r2SCAN+U run on rhombohedral Cr1 F6 In1 (R3̄) finished: effective density of valence states at 300 K = 7.3e+20 per cm³, distance to the next valence band of its spin = 0.03 eV, distance to the valence top of the other spin = 2.25 eV
DFT-r2SCAN run on orthorhombic Ca1 Cu1 F4 (Pnc2) finished: effective density of valence states at 300 K = 2.8e+20 per cm³, distance to the next valence band of its spin = 0.37 eV, distance to the valence top of the other spin = 0.68 eV
r2SCAN+U run on monoclinic Cr1 Li4 O6 Si1 (C2) finished: effective density of valence states at 300 K = 6.8e+19 per cm³, distance to the next valence band of its spin = 0.30 eV, distance to the valence top of the other spin = 0.90 eV
r2SCAN+U+rVV10 run on trigonal Cl6 Cr1 Na1 Pb1 (P3̄1c) finished: effective density of valence states at 300 K = 5.2e+20 per cm³, distance to the next valence band of its spin = 0.00 eV, distance to the valence top of the other spin = 0.31 eV
r2SCAN+rVV10 run on triclinic Ce1 Cl5 S2 (P1) finished: effective density of valence states at 300 K = 2.4e+21 per cm³, distance to the next valence band of its spin = 1.77 eV, distance to the valence top of the other spin = 1.80 eV
r2SCAN+rVV10 run on rhombohedral I6 K1 Li2 Np1 (R3) finished: effective density of valence states at 300 K = 4.6e+20 per cm³, distance to the next valence band of its spin = 0.06 eV, distance to the valence top of the other spin = 1.10 eV
r2SCAN+U run on monoclinic Cu1 Mg1 Mn3 O8 (C2/m) finished: effective density of valence states at 300 K = 5.2e+19 per cm³, distance to the next valence band of its spin = 0.49 eV, distance to the valence top of the other spin = 0.16 eV
r2SCAN+U+rVV10 run on RbWBr6 (C2/c) finished: effective density of valence states at 300 K = 4.9e+19 per cm³, distance to the next valence band of its spin = 0.19 eV, distance to the valence top of the other spin = 0.44 eV
DFT-r2SCAN run on monoclinic Li2 Mg1 S4 U1 (P2/m) finished: effective density of valence states at 300 K = 1.6e+20 per cm³, distance to the next valence band of its spin = 0.45 eV, distance to the valence top of the other spin = 1.76 eV
r2SCAN+rVV10 run on monoclinic Cs3 La1 Pu2 S6 (C2/m) finished: effective density of valence states at 300 K = 3.5e+20 per cm³, distance to the next valence band of its spin = 0.00 eV, distance to the valence top of the other spin = 1.69 eV
r2SCAN+rVV10 run on orthorhombic Cs1 Cu1 Pu1 S3 (Cmcm) finished: effective density of valence states at 300 K = 9.9e+19 per cm³, distance to the next valence band of its spin = 0.19 eV, distance to the valence top of the other spin = 0.41 eV
DFT-r2SCAN run on orthorhombic Ge1 O7 Y3 (C222₁) finished: effective density of valence states at 300 K = 8.2e+19 per cm³, distance to the next valence band of its spin = 0.14 eV, distance to the valence top of the other spin = 0.08 eV
DFT-r2SCAN run on Gd2Zr2O7 (P21/c) finished: effective density of valence states at 300 K = 8.5e+20 per cm³, distance to the next valence band of its spin = 0.00 eV, distance to the valence top of the other spin = 0.02 eV
r2SCAN+U+rVV10 run on CsCaMnCl5 (C2/c) finished: effective density of valence states at 300 K = 4.7e+19 per cm³, distance to the next valence band of its spin = 0.06 eV, distance to the valence top of the other spin = 0.71 eV
r2SCAN+rVV10 run on triclinic C₁₀H₈AgCuN₅O₈ (P1̄) finished: effective density of valence states at 300 K = 4.6e+20 per cm³, distance to the next valence band of its spin = 0.26 eV, distance to the valence top of the other spin = 0.21 eV
DFT-r2SCAN run on monoclinic La2 Li1 O6 Tc1 (P2₁/c) finished: effective density of valence states at 300 K = 4e+20 per cm³, distance to the next valence band of its spin = 0.00 eV, distance to the valence top of the other spin = 1.74 eV
r2SCAN+U run on orthorhombic Ba1 Cr1 O4 Rb1 (Pnma) finished: effective density of valence states at 300 K = 1e+20 per cm³, distance to the next valence band of its spin = 0.00 eV, distance to the valence top of the other spin = 2.51 eV
r2SCAN+U+rVV10 run on tetragonal Cl5 Co1 Cs3 (I4/mcm) finished: effective density of valence states at 300 K = 2.7e+20 per cm³, distance to the next valence band of its spin = 0.00 eV, distance to the valence top of the other spin = 0.06 eV
r2SCAN+U run on monoclinic Ac2 Li1 Mo1 O6 (P2₁/c) finished: effective density of valence states at 300 K = 1e+20 per cm³, distance to the next valence band of its spin = 0.13 eV, distance to the valence top of the other spin = 1.92 eV
r2SCAN+U run on trigonal Cr1 F6 Mg1 Na1 (P3̄1c) finished: effective density of valence states at 300 K = 3.3e+21 per cm³, distance to the next valence band of its spin = 0.00 eV, distance to the valence top of the other spin = 2.26 eV
r2SCAN+U run on triclinic Mn5 O24 P6 Sb1 (P1) finished: effective density of valence states at 300 K = 7.1e+19 per cm³, distance to the next valence band of its spin = 0.34 eV, distance to the valence top of the other spin = 0.07 eV
r2SCAN+rVV10 run on C8H9CuN5O3S (P-1) finished: effective density of valence states at 300 K = 9.9e+19 per cm³, distance to the next valence band of its spin = 0.43 eV, distance to the valence top of the other spin = 0.12 eV
DFT-r2SCAN run on tetragonal Li1 O1 Pu1 Se1 (P4/nmm) finished: effective density of valence states at 300 K = 5.5e+20 per cm³, distance to the next valence band of its spin = 0.00 eV, distance to the valence top of the other spin = 2.02 eV
r2SCAN+U run on Tl2Ni(SO4)2·6H2O (P21/c) finished: effective density of valence states at 300 K = 6e+20 per cm³, distance to the next valence band of its spin = 0.00 eV, distance to the valence top of the other spin = 0.04 eV